Computed values

- melt-quenched amorphous InGaZnO4 (quench rate 270 K/ps), Ga atom (bonded to 4 O; 3.91 Å from the defect) at an O vacancy (charge 0; the missing O was bonded to 2 In and 1 Ga; nearest metals In at 1.0 Å, In at 2.2 Å, Ga at 2.9 Å, Ga at 3.4 Å and Zn at 3.7 Å): HSE06 on r2SCAN geometries (remark: such values missed their lab check; a learned potential made the glass; the structure isn't a minimum in HSE06) quadrupole coupling C_Q of ⁷¹Ga 24.9 MHz
- amorphous oxide of In and Ga in the atomic ratio 1:1, Ga atom (bonded to 4 O at 1.82 to 1.87 Å) (the 2nd highest in coupling of 3 such), pristine structure from quench run 4: LAK on r2SCAN geometries (remark: such values missed their lab check; a learned potential made the glass) quadrupole coupling C_Q of ⁷¹Ga 16.1 MHz
- glassy Ga2O3, Ga atom (bonded to 4 O; to 5 O without the defect; 3.61 Å from the defect) at an O vacancy holding one H (charge -1; as H on metal; the missing O was bonded to 3 Ga; nearest metals Ga at 1.1 Å, Ga at 1.6 Å, Ga at 2.5 Å, Ga at 3.1 Å and Ga at 3.4 Å): r2SCAN (remark: such values missed their lab check; a learned potential made the glass; metals trap two of the electrons, and in HSE06 such forms are almost never as stable as charge +1) quadrupole coupling C_Q of ⁷¹Ga 11.3 MHz, field-gradient asymmetry η 0.83
- a-In–Ga–Zn–O with cation ratio In:Ga:Zn = 3:1:2, Ga atom (bonded to 4 O; 3.82 Å from the defect) at an O vacancy (charge 0; the missing O was bonded to 3 In; nearest metals In at 1.3 Å, In at 1.9 Å, In at 2.6 Å, In at 3.6 Å and Zn at 3.8 Å): HSE06 on r2SCAN geometries (remark: such values missed their lab check; a learned potential made the glass) quadrupole coupling C_Q of ⁷¹Ga 13.5 MHz
- amorphous oxide of Ga and Zn in the atomic ratio 5:1, Ga atom (with a share of the trapped electrons; neighbours O at 1.90, 1.91 and 2.09 Å; nearest metal Ga at 2.54 Å; 1.79 Å from the defect) at an O vacancy holding one H (charge -1; as H on metal; the missing O was bonded to 2 Ga and 1 Zn; nearest metals Ga at 1.2 Å, Ga at 1.8 Å, Zn at 2.5 Å, Ga at 3.3 Å and Ga at 3.3 Å): HSE06 on r2SCAN geometries (remark: such values missed their lab check; a learned potential made the glass; metals trap two of the electrons, and in HSE06 such forms are almost never as stable as charge +1) quadrupole coupling C_Q of ⁷¹Ga -32.6 MHz, field-gradient asymmetry η 0.74
- amorphous Ga-Zn oxide (Ga:Zn = 1:2), Ga atom (bonded to 4 O; 2.53 Å from the defect) at an O vacancy (charge +2; the missing O was bonded to 1 Ga and 2 Zn; nearest metals Zn at 2.1 Å, Ga at 2.5 Å, Zn at 2.5 Å, Ga at 2.6 Å and Ga at 3.7 Å): HSE06 on r2SCAN geometries (remark: such values missed their lab check; a learned potential made the glass; the sign means little, as η is near 1) quadrupole coupling C_Q of ⁷¹Ga -21.4 MHz
- amorphous oxide of Ga and Zn in the atomic ratio 2:1, Ga atom (with a share of the trapped electrons; neighbours O at 1.84, 1.93 and 1.99 Å; nearest metal Ga at 2.61 Å; 1.45 Å from the defect) at an O vacancy (charge 0; the missing O was bonded to 3 Ga; nearest metals Ga at 1.4 Å, Ga at 1.6 Å, Ga at 2.3 Å, Ga at 3.4 Å and Zn at 3.4 Å): r2SCAN (remark: such values missed their lab check; a learned potential made the glass) quadrupole coupling C_Q of ⁷¹Ga -25.7 MHz, field-gradient asymmetry η 0.74
- a-In–Ga–Zn–O with cation ratio In:Ga:Zn = 1:2:1, Ga atom (bonded to 4 O; 2.96 Å from the defect) at interstitial H (charge -1; as H on metal; nearest metals Ga at 1.5 Å, Ga at 2.7 Å, In at 2.8 Å, Ga at 3.0 Å and Ga at 3.0 Å): LAK on r2SCAN geometries (remark: such values missed their lab check; a learned potential made the glass; usually not the lowest form at this charge; includes a lasting rearrangement of the glass) quadrupole coupling C_Q of ⁷¹Ga -25.9 MHz